Calculations on Fe3Se4 [C2/m] with PBEsol yield an average distance from the Fe site to its first coordination shell of 2.472 Å. With PBE, we obtain for Cs₂Fe₂Cl₃I₃ [Cm] an average distance from the Fe site to its first coordination shell of 2.512 Å.